CsOsC₃O₃Cl₃ (space group P2₁/c) | r2SCAN meta-GGA | elastic constant (C11) 12.8 GPa | elastic constant (C12) 4.6 GPa | elastic constant (C13) 5.0 GPa | elastic constant (C22) 9.2 GPa | elastic constant (C23) 6.4 GPa | elastic constant (C33) 16.4 GPa
Sr₂Pd₂Pb (space group C2/c) | r2SCAN meta-GGA | interband ε2 (3 eV) 7.2 | interband ε2 (5 eV) 4.5